1. Pd2Si (P-62m), migration of the C interstitial: DFT-r2SCAN (remark: not checked against measurements; one hop wasn't confirmed by a DFT saddle, so a barrier may be higher) migration barrier for diffusion along [001] (without zero-point energy) 1.33 eV, migration barrier for diffusion along [001] (with zero-point energy) 1.33 eV
2. MoP (P-6m2), migration of the B interstitial: DFT-r2SCAN (remark: not checked against measurements) migration barrier for diffusion along [001] (without zero-point energy) 0.82 eV, migration barrier for diffusion along [001] (with zero-point energy) 0.80 eV